DFT results

We ran SevenNet-l3i5+D3(BJ) (machine-learned potential) on Al2InGaO6 (R3) and found that its cell volume per atom is 10 Å³ per atom. We ran PET-OMat-S (machine-learned potential) on ordered PtGe0.5Si0.5 (Pmn2_1) and found that its cell volume per atom is 16 Å³ per atom. When TiTaC2 (P4/mmm) is calculated with PET-OMat-S (machine-learned potential), the cell volume per atom is 11 Å³ per atom. When chromium trifluoride (R-3c) is calculated with CHGNet 0.3.0 (machine-learned potential), the cell volume per atom is 13 Å³ per atom.